An ultrathin sheet of Bi3Sb3S4Te5 in P1 (1L nanosheet) was studied in rVV10, where its electron effective mass equals 0.12 electron masses.